formula	space group	theory	remark	density of states within about 0.4 eV of the Fermi level [states/eV per atom]
SnSi2CGe2	P3m1	RPBE	doubtful	0.115